DFT results

Within RPBE on r²SCAN geometries, Li diffusion by exchange with a vacancy in WC in #187 (on W's site, paired with a vacancy of W) (remark: the same calculation in r2SCAN missed its lab check) is found to have an activation energy for diffusion with a frozen-in vacancy concentration of 2.31 eV.
Within r²SCAN+rVV10, polar orthorhombic (Pca21) ZrO2 with Sc on 3.12% of the cation sites and Nb on 3.12% of the cation sites (stress-free, one quasi-random Zr30ScNbO64 cell) (remark: not checked against measurements) is found to have a cell parameter a of 5.265 angstrom, a b-axis lattice parameter of 5.053 angstrom and a unit-cell dimension along the c axis of 5.077 angstrom.
Within HISS, amorphous indium gallium zinc oxide (In:Ga:Zn = 1:1:2 in atomic ratio) with interstitial hydrogen (162-atom sample no. 6, Fermi level at the conduction band minimum, against ½H2) (remark: a learned potential made the glass; not checked against measurements) is found to have a formation energy of the energetically most favourable site, charge +1 of -0.77 eV and a formation energy at the most stable site in charge state -1 (hydride only at charge -1) of 0.13 eV.
Within scalar-relativistic CCSD(T), an isolated pair of neutral Ru and Ir atoms (lowest electronic state found, relative to the separate atoms) (remark: not checked against measurements) is found to have a two-body interaction energy at 0.4 Å separation of 7682.0 eV and a two-body interaction energy at 1 Å separation of 242.1 eV.
Within transition-state theory on rev-vdW-DF2//r²SCAN+rVV10, the reaction Ru(chd)(CO)3 → C9H7O3Ru* + H* (by C-H scission, on the surface's metal atoms; Ru(chd)(CO)3 = tricarbonyl(1,3-cyclohexadiene)ruthenium) at a full inhibitor layer of acetylacetone (enol) (bound by Hacac → C5H7O2* + ½ H2; 3.4 per nm²) on clean TiN(100) surface (1.78 nm² cell, gas at 10 Pa) (remark: not checked against measurements; from a constrained structure, not a true saddle; its electronic state is in doubt; with estimated vibrations) is found to have a log10 of the rate constant from the adsorbed state in s⁻¹ at 250 °C of -36.6.
A surface step running in the [011] direction on the (100) facet with aluminum termination of RuAl in #221 (unreconstructed, one layer high, from the vicinal (3 -1 1) surface with terraces 6.3 Å wide, second lowest-energy edge termination in PBEsol at midway chemical potentials, whose least coordinated atom is Al with 4 neighbours, with 1 more Al atom per period than the crystal and its terraces would have) was studied in PBEsol, where its E_step(unrelaxed) − E_step(relaxed) per step period equals -91 meV, its number of missing neighbors within 3.09 Å per step period, in excess of those of the terraces equals 12, its translational period parallel to the ledge equals 4.21 angstrom and its step height h equals 2.98 angstrom.
Ge on Sc's site at the antiphase boundary on (111) in Al3Sc in Pm-3m (with a shift of 1/2[1-10]) was studied in r²SCAN (VASP), where its V_rel (far from the fault) equals 1.2 Å³.
Within vdW-DF2, SiH4 adsorbed on bare Cu(111) (coverage 1.14 per nm², intact) (remark: the same calculation in r2SCAN+rVV10 missed its lab check) is found to have an adsorbate binding energy E_b (more negative = stronger binding) of -0.19 eV.
The point defect Ta_Bi in BiSbTe3 in #10 (an ordered alloy) was studied in DD-RSH-CAM (remark: an unsure finite-size correction; spin-orbit coupling matters here, and is left out; less sure for a partly filled d or f shell; a charge may not be stable; this method missed its lab check), where its double donor level (2+/+) above E_v equals 0.30 eV, its double donor level (2+/+) below E_c equals 0.16 eV, its donor level (+/0) above E_v equals 0.39 eV and its donor level (+/0) below E_c equals 0.08 eV.
Within scalar-relativistic ωB97M-V, an isolated neutral Be–P atom pair (lowest electronic state found, relative to the separate atoms) (remark: not checked against measurements) is found to have a two-body interaction energy at 0.3 Å separation of 698.6 eV, a two-body interaction energy at 0.35 Å separation of 498.0 eV, a two-body interaction energy at 0.4 Å separation of 359.8 eV, a two-body interaction energy at 0.45 Å separation of 263.6 eV, a two-body interaction energy at 0.5 Å separation of 196.1 eV and a two-body interaction energy at 0.6 Å separation of 114.1 eV.
Ti substituting for Si at the coincidence interface of C54 TiSi2(001) with Ru(0001) (one antisite atom per 0.79 nm², matched at 1:3 surface cells, rotated by 29.9°, Ru strained by 2% and 1.4%, with a the shortest axis and c the longest) was studied in RPBE (remark: the same calculation in r2SCAN missed its lab check; an idealized interface, with no sites tried inside the Ru; the conductor would break within itself first), where its Rice–Wang ΔW_sep per antisite atom, antisite on the Ru fracture surface, negative means embrittling equals -0.14 eV.
The reaction Hf* + WCl6(g) → [1 W in Hf's place, with 2 Cl adsorbed]* + HfCl4(g) at a top Hf atom (originally bonded to 5 O) on a-HfO2 surface, no adsorbates (1.19 nm² cell) was studied in RPBE//r²SCAN+rVV10 (remark: not checked against measurements; one patch of a glass that a learned potential made), where its reaction energy of the conversion equals -2.82 eV.
Within PBEsol, the band of the bend of CH bonded to two C and Hf (the 6th highest in wavenumber of 6 such; 3 modes per cell) at the reacting site after the step O-H* + HfCp(NMe2)3 → O-Hf(C5H5)(NMe2)2* + HNMe2 on (101)-oriented alpha-cristobalite SiO2 with 4.9 Q3 Si-OH surface sites per nm² (1.6 nm² cell) (remark: not checked against measurements; the product may have lower forms; rough, from few k-points) is found to have a per-cell infrared absorption intensity summed over x and y in the surface plane of 170 km/mol.
An isolated [110] nanowire with a diameter of 0.46 nm, made of Al in #225 (3 atoms per repeat) was studied in r2SCAN, where its broken-bond fraction of the ideal bulk-truncated structure (bulk bonds ≤ 3.38 Å) equals 56 % and its fraction of atoms with CN < CN_bulk in the ideal bulk-truncated structure equals 100 %.
Within transition-state theory on r²SCAN+rVV10, the etch step (*N)2(*NH)SiF + H2O(g) → (*N)2SiF(OH)···*NH2 (H2O adding across the Si-N back bond (to *NH); biaxially strained by +4%) on (0001)-oriented β-Si3N4 covered by NH2 and NH species at respective areal densities of 6.0 and 6.0 per nm² (1.62 nm² cell) (remark: this method missed its lab check on barriers) is found to have a log10 of the reaction rate per free site in s⁻¹ from the gas phase at 1 Torr and 25 °C of -15.1, a log10 of the reaction rate per free site in s⁻¹ from the gas phase at 1 Torr and 250 °C of -8.0, a log10 of the reaction rate per free site in s⁻¹ from the gas phase at 1 Torr and 600 °C of -4.1, a log10 of the elementary-step rate constant in s⁻¹ from the adsorbed state at T = 25 °C of -12.5, a log10 of the elementary-step rate constant in s⁻¹ from the adsorbed state at T = 250 °C of -2.7 and a log10 of the elementary-step rate constant in s⁻¹ from the adsorbed state at T = 600 °C of 2.5.
Within scalar-relativistic r²SCAN, an isolated neutral Nb–Sb atom pair (lowest electronic state found, positive if the Sb end is positive) is found to have a dipole moment at a separation of 1.4 Å of -0.73 D, a dipole moment at a separation of 1.5 Å of 0.11 D, a dipole moment at a separation of 1.6 Å of -0.61 D, a dipole moment at a separation of 1.8 Å of -1.57 D, a dipole moment at a separation of 2 Å of -3.07 D and a dipole moment at a separation of 2.2 Å of -3.64 D.
Al at the Σ5 (210)[001] symmetric tilt grain boundary in fcc Rh (substituting for Rh, 6.19 solute atoms per nm²) was studied in LAK + Landauer transport (remark: the same calculation in r2SCAN missed its lab check on pure metals' clean boundaries; may not be converged), where its segregation-induced change in GB specific resistance equals 0.453 fΩ m², its specific resistance equals 0.755 fΩ m², its average electron reflection coefficient equals 64.2 % and its area-normalized Landauer conductance equals 0.8500 ×10¹⁵ S/m².
Within PBE0-D3(BJ)//ωB97X-D3(BJ), gaseous AsH(OH) (name: hydrido(hydroxo)arsenic) (remark: not checked against measurements) is found to have a VIE of 8.49 eV, an AIE of 8.39 eV, an EA_vert of 0.57 eV, an adiabatic electron affinity (EA_a) of 0.87 eV and an anion vertical electron detachment energy (VEDE) of 1.10 eV.
Within transition-state theory on rev-vdW-DF2//r²SCAN+rVV10, the reaction Mo(NMe2)4 → Mo(NMe2)3* + NMe2* (Mo(NMe2)4 = tetrakis(dimethylamido)molybdenum) at a full inhibitor layer of acetylacetone (enol) (bound by Hacac → C5H7O2* + ½ H2; 3.3 per nm²), less one molecule per cell, on clean Mo(110) (1.54 nm² cell, gas at 10 Pa) (remark: not checked against measurements; a structure isn't fully relaxed; from a constrained structure, not a true saddle; with estimated vibrations) is found to have a log10 of the rate constant from the adsorbed state in s⁻¹ at 250 °C of -7.8.
Within rev-vdW-DF2//r²SCAN+rVV10, the reaction In* + 3 F* + HNMe2(g) → In vacancy + InF2(NMe2)(g) + HF(g) at a top In atom (originally bonded to 3 O and 3 F) on fluorinated In2O3(111) surface of the bixbyite phase at a F coverage of 3.4 nm⁻² (1.78 nm² cell) (remark: r2SCAN+rVV10 missed its lab check on which materials etch) is found to have an overall energy of reaction per atom etched of 5.84 eV.
Within PBEsol, the W/TaN/W trilayer of bcc W(110) and Ta-terminated rock-salt TaN(111), 3 atomic planes thick (listed from the bottom up, matched at 6:5:6 surface cells, strained by up to 1.3%, each crystal's close-packed rows turned from the last one's by 19° then 19°) (remark: the same calculation in r2SCAN missed its lab check; an idealized interface) is found to have an interfacial adhesion energy of the top W on TaN of 5.64 J m-2.
An O atom (bonded to 4 Ga at 1.91 to 2.16 Å) in Ga-Zn-O in the amorphous phase (Ga:Zn at. ratio 5:1) (defect-free, quenched sample 1) was studied in LAK on r²SCAN geometries (remark: such values missed their lab check; a learned potential made the glass), where its NQCC C_Q for ¹⁷O equals -2.63 MHz.
A vacancy of O next to interstitial H in HfSiO4 in I41/amd (charge 0, spin 1/2, about Cs symmetry, nucleus: Hf with 7 O at 2.10 to 2.31 Å and 1 H at 2.33 Å, 3.66 Å from the atom with the most spin) was studied in DD-PBE0 on HSE06 geometries (remark: hardly checked against measurements for such a metal; this charge is never the stable one; the orbital term is left out, and may be large; the isotropic part lacks core polarization), where its isotropic hyperfine coupling constant of ¹⁷⁷Hf equals 81.5 MHz and its dipolar ¹⁷⁷Hf hyperfine coupling constant T (A∥ = a_iso + 2T) equals 8.99 MHz.
An In atom (with a share of the trapped electrons; neighbours O at 2.22, 2.27, 2.31 and 2.62 Å; nearest metal Zn at 2.91 Å; 2.6 Å from the defect) at an O vacancy holding one H (charge -1; as H on metal; the missing O was bonded to 4 In; nearest metals In at 1.7 Å, In at 2.2 Å, In at 2.3 Å, In at 2.6 Å and In at 3.7 Å) in amorphous In-Ga-Zn oxide (In:Ga:Zn = 5:1:6) was studied in HSE06 on r²SCAN geometries (remark: such values missed their lab check, which had only other elements; a learned potential made the glass; it may ionize in a larger cell; metals trap two of the electrons, and in HSE06 such forms are almost never as stable as charge +1; the sign means little, as η is near 1), where its C_Q (e²qQ/h) of ¹¹⁵In equals 164 MHz and its η_Q equals 0.91.